compound  symmetry  functional  energy of mixing from In3AlN4 and In3GaN4 in the P3m1 structure [meV/atom]
Ga2AlIn9N12  P31m  DFT-LDA  -0.836
GaAl2In9N12  P31m  DFT (PBEsol)  -0.539